Formula	System	Functional	Normal kinetic energy of the Cl atom at 13.02 fs [eV]	Normal kinetic energy of the Cl atom at 24.98 fs [eV]	Normal kinetic energy of the Cl atom at 41.73 fs [eV]	Normal kinetic energy of the Cl atom at 64.18 fs [eV]	Normal kinetic energy of the Cl atom at 89.45 fs [eV]
initially bare cubic TaN(100), then modified (added Cl: 7.8 per nm²)	recoil ejection of Cl from the surface, single trajectory, topmost Cl bonded to 1 surface Ta atom and given 4.227 eV of kinetic energy along the outward normal, 0.77 nm² supercell, T = 0 K	r2SCAN molecular dynamics	3.05	2.03	1.24	0.79	0.62